compound & case & theory & remark & greatest distance of any O atom from its ideal site [angstrom] \\
\hline
rutile TiO2 with 2 Ga for Ti and 1 Mo for Ti in 16 formula units & lowest arrangement found, stress-free, space group Cm & r2SCAN+rVV10 & not checked against measurements & 0.07 \\